First-principles data

[r²SCAN] Si (Fd-3m), Re on Si's site at the Lomer edge dislocation, Burgers vector 1/2⟨110⟩, line along ⟨110⟩, glide plane (001), core structure: 5/7 ring, one defect per 15.4 Å of line (remark: not checked against measurements; the crystal between the cell's cores is strongly sheared): transition level above the bulk valence band (0/-1, in the bulk) = 0.21 eV
[r²SCAN] AlN (No. 186), Co_Al at a c-type screw threading dislocation, Burgers vector [0001], line along [0001], lowest core structure found, one defect per 10.0 Å of line (remark: not checked against measurements): transition level above the bulk valence band (0/-1, at the core) = 2.25 eV, transition level above the bulk valence band (-1/-2, at the core) = 3.16 eV, transition level above the bulk valence band (+1/0, in the bulk) = 0.55 eV, transition level above the bulk valence band (0/-1, in the bulk) = 1.86 eV, transition level above the bulk valence band (-1/-2, in the bulk) = 4.73 eV
[r²SCAN] InP (No. 216), interstitial H at the In core of the 60° perfect dislocation, Burgers vector 1/2⟨110⟩, line along ⟨110⟩, glide plane (111), core structure: glide set, with a 5/7 ring and a single period, one defect per 16.7 Å of line (remark: not checked against measurements; includes the potential of a charged line, which depends on the cell): transition level above the bulk valence band (+1/-1, at the core) = 0.57 eV
[r²SCAN] Ge (No. 227), Au_Ge at the 90° Shockley partial, Burgers vector 1/6⟨112⟩, line along ⟨110⟩, glide plane (111), core structure: glide set, with the double-period reconstruction, one defect per 16.1 Å of line (remark: not checked against measurements): transition level above the bulk valence band (+1/0, in the bulk) = 0.05 eV, transition level above the bulk valence band (0/-1, in the bulk) = 0.14 eV
[r²SCAN] SiC (No. 186), Ni_i at the Si core of the vacancy-type Frank partial, 4H polytype, Burgers vector 1/4[0001], line along ⟨11-20⟩, fault plane (0001), lowest core structure found, one defect per 12.3 Å of line (remark: not checked against measurements): transition level above the bulk valence band (+2/+1, at the core) = 0.73 eV, transition level above the bulk valence band (+1/0, at the core) = 1.28 eV, transition level above the bulk valence band (+1/0, in the bulk) = 0.23 eV
[r²SCAN] GaAs (No. 216), Ni interstitial at the perfect screw (0°) dislocation, Burgers vector 1/2⟨110⟩, line along ⟨110⟩, core structure: glide set, reconstructed with a double period, one defect per 16.0 Å of line (remark: not checked against measurements): transition level above the bulk valence band (+1/0, in the bulk) = 0.17 eV
[r²SCAN] GaN (P63mc), interstitial O at the perfect basal screw dislocation, Burgers vector 1/3⟨11-20⟩, line along ⟨11-20⟩, core structure: shuffle set, in the middle of a six-membered ring, one defect per 12.7 Å of line (remark: not checked against measurements): transition level above the bulk valence band (+1/0, at the core) = 0.87 eV, transition level above the bulk valence band (+2/0, in the bulk) = 1.01 eV, transition level above the bulk valence band (0/-2, in the bulk) = 2.15 eV
[HSE06 on r²SCAN geometries] AlAs (No. 216), aluminum vacancy in the core of the 30° Al-core Shockley partial, Burgers vector 1/6⟨112⟩, line along ⟨110⟩, glide plane (111), core structure: glide set, with its core atoms paired along the line, one defect per 16.1 Å of line (remark: not checked against measurements; includes the potential of a charged line, which depends on the cell): transition level above the bulk valence band (+1/-1, at the core) = 1.31 eV